| Compound | System | Functional | Remark | Result |
|---|---|---|---|---|
| an isolated pair of neutral Ne and Ga atoms | lowest electronic state found, spin-unrestricted | scalar-relativistic PBE0 | unlike r2SCAN's | net number of unpaired spins at a separation of 0.25 Å 1 |
| wurtzite ZnO containing 41.7 at.% beryllium relative to total cations | zero pressure, single Zn28Be20O48 SQS realization, uniform (no nucleation or domain walls) switching through the layered hexagonal structure | r2SCAN+rVV10 | this method missed its lab check; real films switch at far lower fields | intrinsic E_c from the steepest slope of the path (forward) 30.4 MV/cm; intrinsic coercive field for backward switching, from the steepest slope of the energy path 31.6 MV/cm |
| second transition state in the aqueous cleavage of the Ge-O bond of Ge(OH)3-OGe(OH)3 (a cluster model of GeO2) by H2O2 (keeping its O-O bond) | 3 further explicit waters, etchant at 1 mol/L, associative path; at this point: H transfer | ωB97M-V/SMD//B3LYP-D4 | - | bond order (Wiberg) of the Ge–O linkage to the departing fragment 0.45; IAO atomic charge at the Ge centre 1.72 e; net atomic charge of the leaving O from IAO population analysis -0.85 e |
| gaseous TaCl4(SMe) | name: tetrachloro(methanethiolato)tantalum | binary-encounter-Bethe (BEB) theory on Hartree-Fock orbitals with an ωB97M-V threshold | not checked against measurements; Hartree-Fock's electronic state may differ from DFT's | total electron-impact ionization cross section at 10 eV 0.0409 Å²; total electron-impact ionization cross section at 12 eV 0.439 Å²; total electron-impact ionization cross section at 15 eV 2.40 Å²; total electron-impact ionization cross section at 20 eV 7.74 Å²; total electron-impact ionization cross section at 30 eV 14.9 Å²; total electron-impact ionization cross section at 50 eV 20.6 Å² |